Computed values

* Cr1 P1 S1 Se3 (C2/m), (111) slab, outermost layer Se, subsurface CrS, from the bulk band edges: r2SCAN+rVV10 electron affinity 4.90 eV